DFT results

crystal  case  functional  remark  minimum segregation energy over all sites, relative to a substitutional site in bulk NiSi$_{2}$ (negative if bound) [eV]
P on a Si site at the Si-terminated NiSi$_{2}$(111)/Ti-terminated TiN(111) coincidence interface  one solute per 0.88 nm² of interface, lattice-matched at 7:12 surface cells with a 10.9° twist, mismatch strain of -2.8% and -2.8% taken up by TiN  DFT-PBEsol  not checked against measurements; an idealized interface, with no sites tried inside the TiN  -0.78